First-principles data

Crystal	Symmetry	Method	Remark	Formation energy [eV atom⁻¹]	experimental value
tetragonal TlInBi2	P4/mmm	DFT-PBE	-	0.04	-
orthorhombic TiW	Cmmm	PW91	doubtful: it includes the strain energy of another functional's geometry	-0.02	-
monoclinic TiNb7N8	P2/m	DFT-PBE	doubtful: it includes the strain energy of another functional's geometry	-1.09	-
cubic BaZrO3	-	DFT-PBE	-	-3.29	formation enthalpy = -1779.5 kJ/mol (298 K)
rhombohedral Al7As4Sb3	R3m	DFT-PBE	-	-0.31	-
orthorhombic CuSnO3	Pca2_1	vdW-DF2	doubtful: it includes the strain energy of another functional's geometry	-1.09	-
Ag2AuCl3	P-3m1	DFT-PBEsol	-	-0.20	-
hexagonal Li2InPb	P6_3/mmc	DFT-r2SCAN	-	-0.19	-
monoclinic Sc3Al2BN6	C2/m	DFT-r2SCAN	doubtful: it includes the strain energy of another functional's geometry	-1.38	-
rhombohedral ordered GaP0.6As0.4	R3m	DFT-r2SCAN	doubtful: it includes the strain energy of another functional's geometry	-0.48	-
NiFe2	Fm-3m	DFT-PBE	-	0.47	-
monoclinic ScSb3SeTe5	Pm	DFT (LDA)	-	-0.43	-
monoclinic PbSi4CGe4	Cm	PET-MAD-S 1.6 (machine-learned potential)	-	0.27	-
tetragonal Na4RhO4	I4/m	MACE-MPA-0 (machine-learned potential)	-	-1.31	-
ZrCo4Al8	I4/mmm	DFT-PBE	-	-0.51	-
trigonal CrCuSeTe	P3m1	DFT (LDA)	doubtful: it includes the strain energy of another functional's geometry	-0.03	-
orthorhombic GeHf2O6	C222	DFT-PBE	-	-2.75	-
orthorhombic Mo3NbS8	Pmm2	PET-OMat-S (machine-learned potential)	doubtful: it includes the strain energy of another functional's geometry	-0.89	-
CoPb	Pm-3m	DFT (LDA)	-	0.64	-
hexagonal ScB2Sb3	P-6m2	DFT (LDA)	doubtful: it includes the strain energy of another functional's geometry	0.47	-
tetragonal PtHgPb4	I422	PET-OMat-S (machine-learned potential)	-	-0.04	-
trigonal Ta2HfNbCo6Ge2	P3m1	optB88-vdW	-	-0.36	-
cubic ordered Si0.5Sn0.5	Fm-3m	WC	-	0.27	-
orthorhombic Ca2BiTaO6	Pmm2	r2SCAN+rVV10	doubtful: it includes the strain energy of another functional's geometry	-2.63	-